Simulation summary

We ran r²SCAN on neutral antisite B on the P sublattice in boron subphosphide (#166) (28-atom supercell, P-rich conditions) and found that its formation energy is 4.70 eV.

When the (10-10) surface of BaTaS3 (P63/mmc) (5.9 Å film) is calculated with PBEsol, the average nearest-neighbor distance ⟨d$_{NN}$⟩ is 2.602 Å, the vertical distance between the film's topmost and bottommost nuclei is 4.016 Å and the minimum interatomic distance is 2.455 Å.

When ε-Au$_{3}$In is calculated with SevenNet-l3i5 (machine-learned potential), the E$_{f}$ is -0.13 eV/atom.

We ran rSCAN on the (11-20) face of CdHgTe$_{2}$ (#156) (4.6-Å-thick slab) and found that its calculated E$_{gap}$ is 2.18 eV.

We ran PBEsol on a freestanding sheet of 1T-platinum diselenide (#164) (layer count 1) and found that its E$_{vac}$ − E$_{VBM}$ is 5.68 eV.

We ran r2SCAN+rVV10 on Te substituting for Se in Pb2SSe (R-3m) (1 in 7) (remark: doubtful: it includes the strain energy of another functional's geometry) and found that its energy of substitution is 0.53 eV.

When substitutional Y on the Hf site in HZO (#50) (1 in every 4 substituted) is calculated with r²SCAN, the unit-cell parameter a is 5.118 Å, the unit cell dimension b is 5.185 Å, the length of lattice vector c is 5.145 Å, the average of the 4 shortest interatomic distances from the doping site is 2.282 Å and the volumetric strain based on volume per atom is 2.285 %.

We ran PBEsol on a freestanding sheet of MgSnGe$_{2}$O$_{4}$ and found that its calculated E$_{gap}$ is 2.30 eV.

We ran PBEsol on a freestanding sheet of In$_{4}$TeS$_{3}$ (remark: doubtful) and found that its EA is 3.89 eV.

We ran PBEsol on a neutral Zr vacancy in ZrCr2N3 (Fmmm) (24-atom cell) and found that its average outward displacement of the defect's nearest neighbors is 0.047 Å and its largest host-atom relaxation distance is 0.218 Å.

We ran MACE-MPA-0+D3(BJ) (machine-learned potential) on Ba2SeSO6 (Pm) and found that its VRH shear modulus G is 25.12 GPa, its Hill-averaged Young's modulus is 64.66 GPa, its maximum phonon frequency at Γ (simulation cell) is 882.7 cm-1, its enthalpy of mixing ΔH$_{mix}$ from the P21/m end members BaSO$_{3}$ and BaSeO$_{3}$ is 1.530 meV atom⁻¹, its Poisson's ratio (Hill) is 0.287 and its polycrystalline longitudinal elastic wave velocity v$_{l}$ is 4.257 km/s.

When NbRu2Al (P4/mmm) is calculated with PBE, the density of states within about 0.2 eV of the Fermi energy is 0.294 states/eV per atom and the average Fermi velocity is 4.596 10⁵ m/s.